Calculations on MoF5 on the Si-terminated tetragonal MoSi2(112) surface at an initial Cl coverage of 6.5 atoms/nm² (cell cross-section 1.24 nm^2) with rev-vdW-DF2 (remark: this method missed its lab check on clean surfaces; the surface itself rearranges; the layer rearranges into a higher form than its reference, and a lower one may exist; may include a further rebuilding of the surface; it binds differently on the clean surface) yield a change in adsorption energy from the clean surface (positive if weaker) of 1.55 eV.

Calculations on COOH adsorbed on Mo(110) with a precoverage of 2.9 (CH3)3CN nm⁻² (cell cross-section 1.75 nm^2) with optB88-vdW//rev-vdW-DF2 (remark: the same calculation in rev-vdW-DF2 missed its lab check on clean surfaces; the clean surface's cell may differ in width) yield a change in adsorption energy from the clean surface (positive if weaker) of 0.13 eV.

With r²SCAN+rVV10//rev-vdW-DF2, we obtain for HCO adsorbed on Ru(0001) precovered with 1.3 cod per nm² (1.59 nm² cell, cod: 1,5-cyclooctadiene) (remark: the same calculation in rev-vdW-DF2 missed its lab check on clean surfaces; an adsorbed state may be short-lived; the clean surface's cell may differ in width) a change in adsorption energy from the clean surface (positive if weaker) of 0.03 eV.

With rev-vdW-DF2, we obtain for Al(CH3CH(CH2)CH3)3 adsorbed on Al/Ni-terminated NiAl(110) precovered with 1.2 iPr-dad per nm² (1.64 nm² cell, iPr-dad: 1,4-diisopropyl-1,4-diazabutadiene) (remark: this method missed its lab check on clean surfaces; an adsorbed state may be short-lived; it binds differently on the clean surface) a change in adsorption energy from the clean surface (positive if weaker) of 0.38 eV.

With optB88-vdW//rev-vdW-DF2, we obtain for CHOH adsorbed on Ir(111) precovered with 1.9 hfac per nm² (1.61 nm² cell, hfac: hexafluoroacetylacetonate) (remark: the same calculation in rev-vdW-DF2 missed its lab check on clean surfaces; the clean surface's cell may differ in width) a change in adsorption energy from the clean surface (positive if weaker) of -0.08 eV.

Calculations on Al(CH3)2Cl adsorbed on Al-terminated Al3Ta(110) precovered with 8.6 CH3O per nm² (1.4 nm² cell) with rev-vdW-DF2 (remark: this method missed its lab check on clean surfaces; an adsorbed state may be short-lived; the layer has a lower arrangement that the search missed; it binds differently on the clean surface) yield a change in adsorption energy from the clean surface (positive if weaker) of 1.04 eV.

Calculations on RhCl(PF3)2 adsorbed on the Rh(211) surface precovered with 5.6 × 10^14 Al atoms/cm² (cell cross-section 1.78 nm^2) with r²SCAN+rVV10//rev-vdW-DF2 (remark: the same calculation in rev-vdW-DF2 missed its lab check on clean surfaces; an adsorbed state may be short-lived; it may split as it lands; a bond is so stretched that an adsorbate may be little more than its pieces; the clean surface was searched harder than the layer; the slab's lower magnetic state isn't used) yield a change in adsorption energy from the clean surface (positive if weaker) of 0.53 eV.

Calculations on SiHCl3 coadsorbed with a pre-existing CH3 adlayer (8.8 per nm²) on Si-terminated C54-TiSi2(111) (cell cross-section 1.36 nm^2) with RPBE//rev-vdW-DF2 (remark: the same calculation in rev-vdW-DF2 missed its lab check on clean surfaces; the surface itself rearranges; a pose with a barely broken bond is lower; an adsorbed state may be short-lived; may include a further rebuilding of the surface) yield a change in adsorption energy from the clean surface (positive if weaker) of 0.06 eV.

With rev-vdW-DF2, we obtain for SiH2I2 on Si-terminated NbSi2(10-12) with 6.5 Br atoms per nm² preadsorbed (cell cross-section 1.53 nm^2) (remark: this method missed its lab check on clean surfaces; the surface itself rearranges; an adsorbate has partly split; an adsorbed state may be short-lived; it may split as it lands; it binds differently on the clean surface) a change in adsorption energy from the clean surface (positive if weaker) of 1.11 eV.

With r²SCAN+rVV10//rev-vdW-DF2, we obtain for Al(CH3)2Cl adsorbed on Al-terminated γ-TiAl(110) precovered with 8.8 CH3 per nm² (cell cross-section 1.37 nm^2) (remark: the same calculation in rev-vdW-DF2 missed its lab check on clean surfaces; the surface itself rearranges; the layer rearranges into a lower form than its reference; an adsorbed state may be short-lived; the layer has a lower arrangement that the search missed; the search may have missed a lower arrangement of the layer; may include a further rebuilding of the surface; the layer is metastable; the slab's lower magnetic state isn't used; it binds differently on the clean surface) a change in adsorption energy from the clean surface (positive if weaker) of 0.94 eV.

Calculations on SiH3SiH2 adsorbate on the Ni/Si-terminated NiSi(111) surface carrying 1.9 C2H5C5H4 per nm² (cell cross-section 1.54 nm^2) with rev-vdW-DF2 (remark: this method missed its lab check on clean surfaces; the clean surface's cell may differ in width) yield a change in adsorption energy from the clean surface (positive if weaker) of -0.04 eV.

With r²SCAN+rVV10//rev-vdW-DF2, we obtain for Al(N(CH3)2)3 adsorbed on Al-terminated θ-CuAl2(001) precovered with 3.3 (Cp) per nm² (1.83 nm² cell) (remark: the same calculation in rev-vdW-DF2 missed its lab check on clean surfaces; it binds differently on the clean surface) a change in adsorption energy from the clean surface (positive if weaker) of 1.93 eV.